Ga7As2Sb5 (space group I-4m2), Sn substituting for Sb (site 3 of 3), 1 in 10 by HSE06 => substitution energy 1.05 eV
Sn₄TaTi (space group I4/mcm, tetragonal), Zr_Ta, 1 in every 4 substituted by r2SCAN+SOC => density of states within about 0.4 eV of the Fermi level 0.627 states/eV per atom